| crystal | symmetry | case | theory | remark | relative formation energy of C (most stable site = 0) under extreme Zr-rich conditions, at which a native defect forms at no energy cost [eV] | relative formation energy of C (most stable site = 0) under extreme Al-rich conditions, at which a native defect forms at no energy cost [eV] | defect formation energy relative to the lowest-energy C site, with chemical potentials halfway between their extremes [eV] |
|---|---|---|---|---|---|---|---|
| cubic intermetallic Zr3Al | #221 | vacancy-C pair (V_Al–C_i) | DFT-r2SCAN | not checked against measurements; probably only metastable against splitting into two defects | 2.49 | 3.78 | 3.14 |